First-principles data

Calculations on the (101) surface of Sr2Fe2OSe2F2 (I4/mmm) (ending in Sr over F, from the bulk band edges) with HSE yield an electron affinity of 0.93 eV.
Calculations on a (001)-oriented surface of triclinic Y3AgO6 (P-1) (a half layer of Ag termination above O, from the bulk band edges) with HSE yield an electron affinity of 4.44 eV.
Calculations on a (20-1)-oriented surface of monoclinic Ba2VO(PO4)2 (C2/c) (a half layer of Ba2O2 termination above OP, 2 O, VO, 2 O, OP, Ba2O2 and OP, from the bulk band edges) with r2SCAN+U yield an electron affinity of 2.54 eV.
With HSE, we obtain for a (101)-oriented surface of monoclinic RbZn4(BO3)3 (P2/c) (2 O termination above Zn and B, from the bulk band edges) an electron affinity of 2.82 eV.